1. (0001)-oriented LaF₃ surface, ligand transfer F* + In(CH3)3 → CH3* + InF(CH3)2, which hands CH3 to a top La atom (originally bonded to 9 F), 1.33 nm² cell: r²SCAN+rVV10 d_C-La (new bond, product) 2.71 Å